Calculated properties

We ran HSEsol+SOC on intermetallic AuLi<sub>4</sub> (I4/m, tetragonal) and found that its theoretical E<sub>g</sub> is 0.0 eV.